Simulation summary

HSE06 on r²SCAN geometries predicts that an O atom (bonded to 3 In and 1 Zn; 2.93 Å from the defect) at an O vacancy (charge +2; the missing O was bonded to 3 In; nearest metals In at 2.3 Å, In at 2.4 Å, In at 2.5 Å, Zn at 3.2 Å and In at 3.4 Å) in a-In–Ga–Zn–O with cation ratio In:Ga:Zn = 2:1:2 (remark: such values missed their lab check; a learned potential made the glass; includes a lasting rearrangement of the glass; the sign means little, as η is near 1) has a ¹⁷O quadrupole coupling C_Q (eQV_zz/h) of 2.41 MHz.